Computed values

Compound	Case	Functional	Remark	Residual outward E_k of escaped S (est., E_recoil = 6.535 eV) [eV]	Residual outward E_k of escaped S (est., E_recoil = 8.745 eV) [eV]
monolayer of MoS2	recoil ejection of S from the surface, kick along the outward normal to the S atom, which has 3 S-Mo bonds to the surface and is outermost, 1.40 nm² cell at 0 K	r2SCAN molecular dynamics	not checked against measurements	0.20	2.52